DFT results

Compound; Space group; System; Theory; Remark; Result
hexagonal AlGaIn2O6; P-6m2; Hg_{Al}, on 1 of 4 sublattice sites; LDA; doubtful; "total spin moment per cell 0.125 μB; highest spin moment of any atom 0.025 μB"
OsAl2; I4/mmm; Hg substituting for Al, under -1.6% of biaxial strain in the (001) plane, 1 in 32; r²SCAN; doubtful; "total spin moment per cell 0.000 μB; highest spin moment of any atom 0.000 μB"
alpha-Si3N4; -; Bi_{Si} (site 1 of 2), on 1 of 12 sublattice sites; PBE; -; "total spin moment per cell 0.999 μB; highest spin moment of any atom 0.226 μB"
trigonal ZnCdTe2; P3m1; Al_{Zn}, on 1 of 9 sublattice sites; PBE; doubtful; "total spin moment per cell 0.231 μB; highest spin moment of any atom 0.023 μB"
Cs2SnSe3; C2/m; Sr substituting for Cs (7-fold site), 8.33% Sr; r²SCAN; -; "total spin moment per cell 0.999 μB; highest spin moment of any atom 0.185 μB"
m-HfO2; -; W_{Hf}, on 1 of 8 sublattice sites; PBEsol; -; "total spin moment per cell 2 μB; highest spin moment of any atom 1.412 μB"
α-quartz SiO2; P3121; B substituting for Si, 1 in 9; LDA; -; "total spin moment per cell 1 μB; highest spin moment of any atom 0.154 μB"
In3PAs2; I-4m2; Pb substituting for In (next to 4 As), under -1.5% of biaxial strain in the (001) plane, 16.7% Pb; LDA; doubtful; "total spin moment per cell 0.000 μB; highest spin moment of any atom 0.000 μB"
orthorhombic Al3PAs2; Imm2; Al_{As}^{×}, 30-site supercell; PBEsol; doubtful: the moment doesn't fit the electron count, so bands are partly filled on this k-mesh; "total spin moment per cell 1.426 μB; highest spin moment of any atom 0.108 μB"
chalcostibite CuSbS2; Pnma; Mn_{Cu}, on 1 of 8 sublattice sites; revPBE; doubtful: the moment doesn't fit the electron count, so bands are partly filled on this k-mesh; "total spin moment per cell 4.858 μB; highest spin moment of any atom 4.115 μB"
NiO8ICl; R3; N substituting for O (site 2 of 4), 1 in 24; r²SCAN; -; "total spin moment per cell 7 μB; highest spin moment of any atom 1.664 μB"
Mg2TiGeO6; R3; neutral Mg-on-Ge antisite, 40-atom cell; PBE; -; "total spin moment per cell 2 μB; highest spin moment of any atom 0.224 μB"
trigonal PtSnS2Se2; P3m1; P_{Se} (site 1 of 4), on 1 of 12 sublattice sites; PBE; doubtful: the moment doesn't fit the electron count, so bands are partly filled on this k-mesh; "total spin moment per cell 0.862 μB; highest spin moment of any atom 0.347 μB"
orthorhombic CrLi3O4; Pmn21; F_{O} (site 2 of 3), x_F = 6.25%; PBEsol; doubtful: the moment doesn't fit the electron count, so bands are partly filled on this k-mesh; "total spin moment per cell 4.053 μB; highest spin moment of any atom 1.721 μB"
Ge2Si; Cm; Mn substituting for Si, 1 in 10; PBEsol; -; "total spin moment per cell 3 μB; highest spin moment of any atom 3.052 μB"
B1 BaTe; -; Sb_{Te}, on 1 of 16 sublattice sites; r²SCAN; -; total spin moment per cell 1 μB